{"formula": "In3Al3AsSb5", "sg": "Pmm2", "case": "(001) in-plane biaxial strain of +2%", "xc": "DFT (LDA)", "calculated band gap [eV]": 0.20}